Crystal  Symmetry  System  Functional  Remark  Work function Φ [eV]
Y3AuZn2  P-3m1  (11-20) surface, 12.5 Å film  r2SCAN meta-GGA  -  3.6
Pd2SnSe3  P-3m1  (0001) surface, 15.0 Å film  r2SCAN+SOC  -  4.7
Ti3FeRh2  P4/mmm  (110)-oriented surface, 6.2 Å film  HISS  -  4.5
WRu4Al3  I4/mmm  (100)-oriented surface, 10.6 Å film  HSE06 hybrid DFT  -  4.8
HoAu2  I4/mmm  (001) surface, 4.5 Å film  HISS  -  4.4
L12 AgCu3  Pm-3m  (111) surface, 6.4 Å film  rev-vdW-DF2  -  5.0
LaPdMnGe2  I-4m2  (100)-oriented surface, 8.5 Å film  DFT (PBEsol)  -  3.9
Ta6WC7  C2/m  (100) surface, 9.8 Å film  DFT-LDA  -  4.2
Au2Ga2Sb  P63/mmc  (0001) surface, 12.8 Å film  HISS+SOC  doubtful  4.3
Sc6BiO12  R-3  (10-11)-oriented surface, 11.9 Å film  HSE06 hybrid DFT  -  7.0
NbRh2Al  -  (110) film, about 8 Å thick  optB88-vdW  -  4.8
Fe2Co  Fmmm  (001)-oriented surface, 17.8 Å film  DFT (PBEsol)  -  4.9
CaAu2AgAl2  P-3m1  (11-20)-oriented surface, 6.6 Å film  HSE06 hybrid DFT  -  4.2
Hf3Ta2Se10  C2/m  two-dimensional crystal, 1 layer  BEEF-vdW  -  5.4
Sc4PtIn3  P4/mmm  (110)-oriented surface, 9.1 Å film  r2SCAN meta-GGA  -  3.7
IrCo  P-6m2  (11-20)-oriented surface, 6.6 Å film  DFT-LDA  -  5.1